| Compound | Case | Functional | Remark | Half the slab's total excess 2D stress along the 5.04 Å lattice vector (tensile positive) [N/m] | Excess in-plane normal force per unit width per face perpendicular to the 5.04 Å cell edge (positive in tension) [N/m] | per-face excess shear stress magnitude along the 5.04 Å cell vector [N/m] |
|---|---|---|---|---|---|---|
| a free-standing (100) film of 3 cation layers cut from polar orthorhombic (Pca21) Hf0.5Zr0.5O2 | polar axis c, Hf and Zr in alternate planes, bare, faces named by its polarization as cut | r²SCAN+rVV10 | not checked against measurements; the film left that phase as it relaxed, and what it became depends on the search | 0.70 | 0.81 | 0.22 |